formula  case  functional  remark  C_Q (e²qQ/h) of ¹⁷O [MHz]
non-crystalline InGaZnO₄ formed by cooling at 270 kelvin per picosecond  O atom (bonded to 3 In and 1 Zn; 3.00 Å from the defect) at an O vacancy (charge +2; the missing O was bonded to 1 In, 1 Ga and 1 Zn; nearest metals Zn at 2.1 Å, In at 2.5 Å, Ga at 3.0 Å, Ga at 3.1 Å and Ga at 3.5 Å)  LAK on r²SCAN geometries  such values missed their lab check; a learned potential made the glass  1.91